Computed values

Y₂Rh₃Ge (space group R3̄m), monocrystalline with (112̄0) top facet, current flow along [11̄01̄], zero surface specularity by r²SCAN + a Boltzmann size-effect model (remark: not checked against measurements; its bulk resistivity comes from a calculation that missed its lab check) -> square-wire resistivity at 295 K and 5 nm linewidth 50.8 micro-ohm cm, square-wire resistivity at 295 K and 10 nm linewidth 38.2 micro-ohm cm, square-wire resistivity at 295 K and 20 nm linewidth 31.7 micro-ohm cm
Ag₂ScAl (space group Fm3̄m), single-crystalline, specularity parameter p = 0, average over crystal orientations by r²SCAN + a Boltzmann size-effect model (remark: not checked against measurements; its bulk resistivity comes from a calculation that missed its lab check) -> square-wire resistivity at 295 K and 5 nm linewidth 46.3 micro-ohm cm, square-wire resistivity at 295 K and 10 nm linewidth 31.5 micro-ohm cm, square-wire resistivity at 295 K and 20 nm linewidth 24.0 micro-ohm cm, square-wire resistivity at 295 K and 50 nm linewidth 19.8 micro-ohm cm
Ti5Si3 (space group P63/mcm), averaged over orientations, single crystal with fully diffuse surfaces by PBEsol + a Boltzmann size-effect model (remark: not checked against measurements; its bulk resistivity comes from a calculation that missed its lab check) -> square-wire resistivity at 295 K and 5 nm linewidth 93.1 micro-ohm cm, square-wire resistivity at 295 K and 10 nm linewidth 69.7 micro-ohm cm, square-wire resistivity at 295 K and 20 nm linewidth 58.5 micro-ohm cm, square-wire resistivity at 295 K and 50 nm linewidth 52.3 micro-ohm cm
beta-MoB (space group Cmcm), single-crystalline, (111) top surface, in-plane current with I ⟂ [101̄], specularity parameter p = 0 at all surfaces by r²SCAN + a Boltzmann size-effect model (remark: not checked against measurements; its bulk resistivity comes from a calculation that missed its lab check) -> square-wire resistivity at 295 K and 5 nm linewidth 28.8 micro-ohm cm, square-wire resistivity at 295 K and 10 nm linewidth 20.3 micro-ohm cm, square-wire resistivity at 295 K and 20 nm linewidth 16.2 micro-ohm cm